Simulation summary

Compound  Symmetry  Theory  Remark  Highest Γ-point phonon frequency [cm-1]
SrGaN  P4/nmm  PBEsol  without LO-TO splitting  678